First-principles data

r²SCAN run on K2CaIBr3 in Cm, under uniaxial strain of +3% in the [010] direction, other dimensions fixed finished: nearest-neighbor distance averaged over all atoms = 3.072 Å, minimum distance from I to its nearest neighbors = 3.112 Å, maximum first-shell I–neighbour separation r_max = 3.112 Å
r²SCAN run on ordered InAs0.5P0.25Sb0.25 in I-4, ε_biax = +2% in the (001) plane, all other strains zero finished: nearest-neighbor distance averaged over all atoms = 2.667 Å, minimum distance from In to its nearest neighbors = 2.625 Å, maximum first-shell In–neighbour separation r_max = 2.828 Å
r²SCAN run on Ca2PdAgP2 in P-6m2, on the lattice of Ca2PdCuP2 finished: nearest-neighbor distance averaged over all atoms = 2.573 Å, average of the 3 shortest interatomic distances from the Ag site = 2.329 Å
GGA-PBEsol run on InAg2Bi in Pmmn (remark: doubtful) finished: nearest-neighbor distance averaged over all atoms = 2.864 Å, b lattice parameter = 5.689 Å
r²SCAN run on Lu2CrO6 in I-42m, shear strain of +4.5% between the [110] and [001] directions finished: nearest-neighbor distance averaged over all atoms = 1.893 Å, minimum distance from Lu to its nearest neighbors = 2.212 Å, maximum first-shell Lu–neighbour separation r_max = 2.269 Å
r²SCAN run on wurtzite AlSb, ε_biax = -2.25% in the (0001) plane, all other strains zero finished: nearest-neighbor distance averaged over all atoms = 2.631 Å, minimum distance from Al to its nearest neighbors = 2.631 Å, maximum first-shell Al–neighbour separation r_max = 2.659 Å
r²SCAN run on B2 PdAl, shear strain of +2.25% between the [110] and [001] directions finished: nearest-neighbor distance averaged over all atoms = 2.615 Å, minimum distance from Pd to its nearest neighbors = 2.615 Å, maximum first-shell Pd–neighbour separation r_max = 2.671 Å
r²SCAN run on ScCa2BiO6 in R3, +2.25% shear strain between [0001] and [11-20] finished: nearest-neighbor distance averaged over all atoms = 2.119 Å, minimum distance from Ca to its nearest neighbors = 2.318 Å, maximum first-shell Ca–neighbour separation r_max = 2.499 Å
r2SCAN+D3(BJ) run on CdPbSeTe in P3m1, lattice fixed to that of CdSnSeTe finished: nearest-neighbor distance averaged over all atoms = 2.789 Å, average distance from the Pb site to its first coordination shell = 2.916 Å
r²SCAN run on HfZr3Ge2N2 in P3m1, on the lattice of HfZr3Sn2N2 finished: nearest-neighbor distance averaged over all atoms = 2.476 Å, average of the 12 shortest interatomic distances from the Ge site = 3.153 Å
r²SCAN run on TaVW2 in Imm2, on the lattice of TaNbW2 finished: nearest-neighbor distance averaged over all atoms = 2.762 Å, average of the 14 shortest interatomic distances from the V site = 2.983 Å
r²SCAN run on HfZrZnAg in P4mm, lattice fixed to that of HfZrAuAg finished: nearest-neighbor distance averaged over all atoms = 2.885 Å, average of the 14 shortest interatomic distances from the Zn site = 3.093 Å